Calculated properties

vanadium monoxide (space group F-43m) / DFT-LDA (remark: not the ground state; doubtful: it includes the strain energy of another functional's geometry) / energy per atom referenced to the R-3m structure: 212.7 meV/atom
nickel ditelluride (space group Cmcm) / r²SCAN (remark: doubtful: it includes the strain energy of another functional's geometry) / energy per atom referenced to the R-3m structure: 33.65 meV/atom
zirconium ditelluride (space group P63/mmc) / MACE-MPA-0 (machine-learned potential) (remark: doubtful: it includes the strain energy of another functional's geometry) / energy per atom referenced to the R-3m structure: 71.91 meV/atom